Simulation summary

Formula & Case & Functional & Remark & Result \\
\hline
aqueous-phase reaction between S(O)$_{2}$(OH)(OOH) and SiH(OH)(SiH$_{3}$)$_{2}$ forming H$_{2}$SO$_{4}$ and Si(OH)$_{2}$(SiH$_{3}$)$_{2}$ & purely implicit solvation in pure water, undissociated molecules at 1 M & LC-ωPBE-D3(BJ)/SMD//B3LYP-D4 & checked against only a few measurements & ΔG of reaction (25 °C) -456.9 kJ/mol \\
Ce-doped anatase TiO$_{2}$ (I41/amd) with 1.56% of the Ti sites substituted (4.6×10²⁰ cm⁻³) & neutral dopants in a periodic supercell, undoped r2SCAN lattice parameters, without SOC & TASK on r2SCAN geometries & not checked against measurements & number of free carriers per dopant atom in the host bands 0.00 \\
SnO$_{2}$ glass & reaction Sn-O + H2O → Sn-OH + H-O of one molecule with one Sn-O bond, reactant complex, one representative bond of original length 2.04 Å between the attacked Sn (bound to 7 O) and the leaving O (bound to 3 Sn, at 109° and 133° to the bond) & r2SCAN+rVV10 & a learned potential made the glass; other bonds change too & Sn(attacked)–O(leaving) distance 2.07 Å; r(Sn_attacked–O_molecule) 3.33 Å; O–H distance (O from the molecule, H the transferred atom) 1.02 Å; distance d(O–H) between the leaving and transferred atoms 2.85 Å \\
uncharged aqueous species [Hf(C$_{8}$H$_{4}$O$_{4}$)(OH)$_{2}$(H$_{2}$O)$_{3}$] & distorted pentagonal bipyramidal, singlet, ligand bound by 2 carboxyl O; ligand, in any protonation state: phthalate & B3LYP-D4/C-PCM with no outer waters & - & highest harmonic frequency 3836 cm^-1 \\
gaseous Hf(OMe)4(py)⁻ & doublet, anion of: tetramethoxo(pyridine)hafnium & ωB97X-D3(BJ) & - & stockholder (Hirshfeld) charge on Hf 0.82 e; min. Hirshfeld charge, single OCH3 ligand -0.34 e; highest sum of Hirshfeld atomic charges within one methoxide ligand -0.32 e; summed Hirshfeld atomic charges of the pyridine ligand -0.54 e; spin population (Hirshfeld) of the hafnium atom 0.04; spin population on each methoxido ligand from Hirshfeld analysis 0 \\
atomic N adsorbed on AlN(0001) where three quarters of the top Al atoms bear OH and one quarter bear H$_{2}$O & coverage 1.00 per nm², reacted: NH (with H from the surface, on O) & HSE06-D3//r2SCAN+rVV10 & not checked against measurements; the slab has an unscreened polarization field; the surface is metastable, as it has a lower form; other products may be lower & ΔE$_{ads}$, reactive, from the gas phase (exothermic < 0) -1.89 eV \\
α-cristobalite SiO2(101) with 4.9 F per nm², then modified (added HF: 0.6 per nm²) & recoil ejection of H from the surface, kick along the outward normal to the H atom, which has 1 H-O bond to the surface and is outermost, 1.63 nm² cell at 0 K & HSE06 on r2SCAN geometries & not checked against measurements & neutral H removal energy at frozen geometry 5.58 eV \\
NH$_{2}$/H-terminated GaN(10$\bar{1}$0) (one NH$_{2}$ on each surface Ga, one H on each surface N) & band of the Ga-N stretch of NH2 bonded to Ga (2 modes per cell) at the reacting site after the step N-H* + HfCl4 → N-HfCl3* + HCl, 1.0 nm² supercell & rev-vdW-DF2 & the product may have lower forms & average bond length for the stretching mode 1.888 Å \\